When the reaction Si2H6* → SiH3SiH2* + H* on Ru/Si-terminated CsCl-type RuSi(110) precovered with 7.2 Cl per nm² (0.97 nm² cell) is calculated with rev-vdW-DF2 (remark: this method missed its lab check on clean surfaces' barriers; the surface itself rearranges; the layer rearranges into a higher form than its reference, and a lower one may exist; any barrier to entering the layer is left out), the saddle-point energy with respect to the gaseous reactant is -0.97 eV.
When one Cd atom on free-standing monolayer GaS with one S vacancy in the upper face is calculated with HSE06+rVV10 on r²SCAN+rVV10 geometries (remark: the same calculation in r2SCAN+rVV10 missed its lab check; a lower state that displaces an atom of the sheet isn't counted), the E_ads at the most favorable site, referenced to the isolated atom, positive for binding is 0.32 eV and the energy relative to an adatom on the pristine sheet at its deepest site is -0.16 eV.
We ran HSE06 on r²SCAN geometries on an O atom (bonded to 3 In and 1 Zn; 2.99 Å from the defect) at an O vacancy with one H 3.1 Å away (charge -1; as H on metal; the missing O was bonded to 3 In; the metals nearest to the vacant site are In at 1.5 Å, In at 2.1 Å, In at 2.4 Å, Zn at 2.4 Å and In at 3.6 Å) in amorphous ternary oxide containing indium and zinc in a mole ratio of 2 to 1 (remark: such values missed their lab check; a learned potential made the glass; it may ionize in a larger cell; metals trap two of the electrons, and in HSE06 such forms are almost never as stable as charge +1; includes a lasting rearrangement of the glass) and found that its ¹⁷O quadrupolar coupling constant C_Q is 2.34 MHz.
We ran r2SCAN meta-GGA on a Ga atom (bonded to 4 O; 3.20 Å from the defect) at an O vacancy with one H 2.9 Å away (charge -1; as H on metal; the missing O was bonded to 2 In, 1 Ga and 1 Zn; the metals nearest to the vacant site are Ga at 1.4 Å, In at 2.0 Å, In at 2.2 Å, Zn at 2.4 Å and Ga at 3.2 Å) in a-InGaZnO (In:Ga:Zn = 3:1:1) (remark: such values missed their lab check; a learned potential made the glass; the structure isn't a minimum in HSE06; it may ionize in a larger cell; metals trap two of the electrons, and in HSE06 such forms are almost never as stable as charge +1) and found that its ⁷¹Ga quadrupolar coupling constant C_Q is -13.2 MHz and its quadrupolar asymmetry is 0.77.
We ran r²SCAN ΔSCF on r²SCAN+rVV10 geometries on a Co atom (in C11H10Co2O5; bonded to 5 C, and to 2 Co of the surface) of the adsorbed product of the step CCTBA → CO* + C11H10Co2O5* (CCTBA dissociates at its Co-C bond) on pristine Co(0001) (adsorbed at an areal density of 1.19/nm²) (remark: its lab check passed, but had no case like this; the product may have lower forms; less sure for a transition metal in a compound) and found that its Co 2p3/2 relative binding energy (substrate line set to zero) is 0.66 eV, its initial-state Co 2p3/2 chemical shift referenced to the substrate signal is 0.16 eV and its Co 2p3/2 final-state shift vs. the substrate line is 0.50 eV.
When an interstitial platinum atom in α-alumina (R-3c, no. 167) (charge +1, spin 1/2, about C1 symmetry, nucleus: O with 3 Al at 1.84 to 2.06 Å and 1 Pt at 2.05 Å, 2.05 Å from the atom with the most spin) is calculated with DD-PBE0 on HSE06 geometries, the isotropic ¹⁷O HFCC is -43.2 MHz, the axial component of the ¹⁷O hyperfine tensor, (A∥ − A_iso)/2 is -16.3 MHz, the electric quadrupole interaction constant eQV_zz/h of O-17 is -3.21 MHz and the atomic spin population (Voronoi partitioning) is 0.090 electrons.
We ran G₀W₀@r²SCAN + r²SCAN relaxation energies on an interstitial nickel atom in WO3 (tungsten trioxide) (P21/c, no. 14) (remark: a lower state may be missing; less sure for a partly filled d or f shell; the host's gap is unsure; not converged with the cell's size; not checked against measurements) and found that its trap level Et − Ev (4+/3+) is 0.63 eV.
When INT2 for Al–P cleavage by HBr in the AlP cluster model AlCl2(H2O)-PH2 in aqueous solution (3 further explicit waters, etchant at 1 mol/L, its parts already together, a path on which the metal first binds the new group; at this point: with the bond whole and a new group other than water on the metal) is calculated with ωB97M-V/SMD//B3LYP-D4, the WBI of the Al–P bond to the leaving group is 0.50, the intrinsic atomic orbital (IAO) charge on the Al center is 0.95 e, the charge of the departing P atom in the intrinsic atomic orbital basis is 0.25 e and the Al–Br Wiberg index for the newly created bond is 0.53.
When an In atom (with a share of the trapped electrons; neighbours O at 2.11, 2.18, 2.22 and 2.32 Å; nearest metal In at 2.96 Å; 2.6 Å from the defect) at interstitial H (charge -1; as a hydroxyl; nearest metals Ga at 2.4 Å, In at 2.5 Å, In at 2.6 Å, Ga at 3.1 Å and In at 3.2 Å) in amorphous In-Ga oxide (In:Ga = 1:1) is calculated with r2SCAN meta-GGA (remark: a learned potential made the glass; metals trap two of the electrons, and in HSE06 such forms are almost never as stable as charge +1; includes a lasting rearrangement of the glass), the ns(defect) − ns(no defect) within the same atom's sphere is 0.12.
We ran r²SCAN+rVV10 on the reaction Al-O + CH3OH → Al-OCH3 + H-O of one molecule with one Al-O bond in LaAlO3 (amorphous) (one typical site, d(Al–O) = 1.81 Å, ∠Al–O–X = 94°, 97° and 158° to this bond, attacked Al coordination 4 O, leaving O coordination 2 Al + 2 La) (remark: a learned potential made the glass; other bonds change too) and found that its change in zero-point energy on forming the prereaction complex from the gas-phase molecule and the empty glass is 0.10 eV.
We ran transition-state theory on RPBE//r²SCAN+rVV10 on the reaction AlMe2Cl → AlMeCl* + Me* (dissociative adsorption) on uncovered TiN(100) surface (1.16 nm² supercell) (remark: r2SCAN+rVV10 missed its lab check on barriers; its electronic state is in doubt) and found that its log10(k/s⁻¹) from the adsorbed state at 100 °C is -11.0, its log10(k/s⁻¹) from the adsorbed state at 200 °C is -5.9, its log10(k/s⁻¹) from the adsorbed state at 300 °C is -2.5 and its log10(k/s⁻¹) from the adsorbed state at 400 °C is -0.2.
We ran r²SCAN on HSE06 geometries on a complex of fluorine at the oxygen position and calcium at the yttrium position in cubic yttrium oxide (Ia-3, no. 206) (charge -1, spin 1/2, on the Y site with 6 O at a mean 2.28 Å, about C1 symmetry, nucleus: O with 4 Y at 2.21 to 2.28 Å, 2.25 Å from the atom with the most spin) and found that its atomic spin population (Voronoi partitioning) is 0.066 electrons.
When the reaction Pt(CH3)3(Cp)* → Pt(CH2)(CH3)2(Cp)* + H* on Si-terminated PtSi(011) (axes b < a < c) precovered with 2.5 H per nm² (supercell area of 1.58 nm²) is calculated with r²SCAN+rVV10//rev-vdW-DF2 (remark: the same calculation in rev-vdW-DF2 missed its lab check on clean surfaces' barriers), the Ea from the adsorbed reactant is 0.99 eV and the change in transition-state energy from the clean surface, with both energies relative to the gas is -0.12 eV.
We ran r²SCAN+rVV10 on a 3-atom Bi cluster on bare TaC(100) (unreacted with the surface) (remark: this method missed its lab check) and found that its total energy difference, heaped or upright configuration minus flat-lying configuration is 1.47 eV.
When an N atom (bonded to 4 Ga at 1.92 to 1.97 Å; 3.2 Å from the defect's centre; 6.0 Å into the GaN from the interface at the N face (000-1) of GaN) at an N vacancy (charge +1; 6.0 Å into the GaN from the interface at the N face (000-1) of GaN) in a stack of Si3N4 on polar-face GaN is calculated with r²SCAN ΔSCF on HSE06 geometries (remark: atoms' shifts narrowly missed their lab check; one small model of the interface), the ΔEB(N 1s) relative to the same atom in the defect-free system is 0.41 eV.
We ran RPBE on silver at the Σ11 (113)[1-10] symmetric tilt boundary of body-centered cubic Mo (1 solute atom per 0.99 nm²) (remark: only its sign in r2SCAN was checked against measurements) and found that its effect of solute on work of separation, per solute atom, Rice-Wang (positive = cohesion-enhancing, negative = embrittling), ground-state solute site on either fracture surface is -1.07 eV.
We ran r²SCAN on r²SCAN+rVV10 geometries on intact adsorbed HfCl4 on bare Pt(111) (coverage 0.94 per nm²) and found that its post-adsorption work function φ is 5.86 eV.
When antiparallel (AP) GaSe-type AlSe on SnS2, stacked AbC BaaB from bottom to top (site order bottom to top, uppercase = anion, coherently strained layers) is calculated with r²SCAN+rVV10 (remark: not checked against measurements), the energy relative to AbC AccA stacking is 4.95 meV per unit cell, the interlayer spacing d (between the facing atomic planes) is 3.230 Å, the Δφ (electrostatic potential in vacuum, above minus below) is 59.4 mV, the ω_shear (rigid layers) is 15.6 cm^-1, the layer-breathing mode (LBM) frequency for rigid layers is 29.9 cm^-1 and the electron transfer between the layers (positive when the upper layer gains electrons) is -1.77 ×10¹² cm⁻².
When the Co-decorated Σ9 (221)[1-10] symmetric tilt grain boundary in fcc Ir (occupying Ir lattice sites, 2.25 solutes per nm²) is calculated with r²SCAN + Landauer transport (remark: this method missed its lab check on pure metals' clean boundaries; the functionals differ widely on the added resistance; what a magnetic solute adds depends strongly on the functional; may not be converged), the AR_↑ is 1.59 fΩ m² and the RA of the spin-down channel alone is 1.45 fΩ m².
We ran PBE0-D3(BJ) on r²SCAN+rVV10 geometries on the reaction Zr-O + H2S → Zr-SH + H-O of one molecule with one Zr-O bond in amorphous ZrO2 (at one 2.23 Å bond picked for a low transition state, with the attacked Zr bonded to 6 O, and the leaving O to 4 Zr at angles of 96°, 100° and 121° to the bond) (remark: a learned potential made the glass) and found that its computed E_LUMO − E_HOMO at Γ for the starting cell without the molecule is 6.01 eV and its computed Γ-point band gap of the supercell in the pre-reaction complex is 5.39 eV.
We ran r²SCAN ΔSCF on r²SCAN+rVV10 geometries on a Sb atom (in C6H18ClGaSbSi2; bonded to Ga and 2 Si) of the adsorbed product of the step O-GaCl2* + Sb(SiMe3)3 → O-GaCl(Sb(SiMe3)2)* + SiMe3Cl (earlier: GaCl3 monomer binds at O-H and loses Cl as HCl) on α-cristobalite SiO2(101) surface with 4.9 single silanol groups per nm² (adsorbed at an areal density of 0.61/nm²) (remark: not checked against measurements; the product may have lower forms) and found that its initial-state part of the Sb 3d5/2 shift (relative to Sb bonded to 3 Si in gaseous Sb(SiMe3)3) is 1.02 eV.
When a bilayer of GaSe-type Ga2SSe (S-Ga-Ga-Se from the bottom) on GaSe midway between AbbA BaaB and AbbA CbbC stacking (site order bottom to top, uppercase = anion, coherently strained layers) is calculated with rev-vdW-DF2 (remark: not checked against measurements), the Δφ (electrostatic potential in vacuum, above minus below) is 248.1 mV.
We ran optB88-vdW//rev-vdW-DF2 on CH3CH(CH2)CH3 elimination from surface Al(CH3CH(CH2)CH3)3 leaving Al(CH3CH(CH2)CH3)2* and adsorbed CH3CH(CH2)CH3 on Al-terminated NiAl(100) (remark: the same calculation in rev-vdW-DF2 missed its lab check) and found that its Ea from the adsorbed reactant is 0.02 eV and its saddle-point energy with respect to the gaseous reactant is -1.91 eV.
When an O atom (bonded to C and Ti) of intact adsorbed Ti(OiPr)4 on pristine Ru(0001) (adsorbed at an areal density of 0.63/nm²) is calculated with r²SCAN ΔSCF on r²SCAN+rVV10 geometries (remark: its lab check passed, but had no case like this; a charge-transfer final state, so the main line may lie higher), the O 1s core-level binding energy (CLBE, Fermi-level reference, aligned to one measured peak) is 531.34 eV.